Simulation summary

RuCoRh in P3m1; PET-OMat-S (machine-learned potential) (remark: doubtful: the cell and its end members may not have kept one structure); mixing energy relative to RuCo₂ and RuRh₂ in the P3̄m1 structure 26.69 meV atom⁻¹